First-principles data

Formula & Symmetry & Case & Theory & Remark & Result \\
\hline
Ga₂ZnSSe₃ & P1 & Au_Zn center, on 1 of 5 sublattice sites & r²SCAN-L & doubtful: it includes the strain energy of another functional's geometry & substitutional energy 2.5 eV \\
GaPdRh & I4mm & neutral Rh_Ga center, relative to the pure elements, supercell of 27 atoms & PET-MAD-S 1.6 (machine-learned potential) & - & ΔE_f 2.1 eV \\